Calculated properties

compound & space group & case & theory & result \\
\hline
OS$_8$W$_3$ & Cmmm, no. 65 & at 6 GPa & HSE06 & density of states within about 0.4 eV of the Fermi energy 0.347 states/eV per atom \\
trigonal ReWSe$_3$Te & P3m1, #156 & - & r²SCAN+rVV10 & density of states within about 0.4 eV of the Fermi energy 0.380 states/eV per atom; degree of spin polarisation around E$_F$ 29.20 %; maximum atom-resolved spin moment 0.895 μB \\
Ga2Al2N3As & Pm & - & GGA-PBEsol & density of states within about 0.4 eV of the Fermi energy 0.038 states/eV per atom \\
ordered Hf$_5$Zn$_{0.5}$Cd$_{0.5}$ & I4/mmm, no. 139 & - & optB88-vdW & density of states within about 0.4 eV of the Fermi energy 1.157 states/eV per atom \\
V2Pt2S6TeSe & Cm & - & MS1 & density of states within about 0.4 eV of the Fermi energy 0.158 states/eV per atom; degree of spin polarisation around E$_F$ 45.05 %; maximum atom-resolved spin moment 1.263 μB \\
C$_6$NbSi$_3$Ta$_2$ & P3m1, no. 156 & - & optB86b-vdW & density of states within about 0.4 eV of the Fermi energy 0.373 states/eV per atom \\
Cu$_2$MgRh & P4/mmm, no. 123 & - & LDA & density of states within about 0.4 eV of the Fermi energy 0.517 states/eV per atom \\
LaP$_2$Ru$_2$ & Fmmm, no. 69 & - & r²SCAN+SOC & density of states within about 0.4 eV of the Fermi energy 0.481 states/eV per atom \\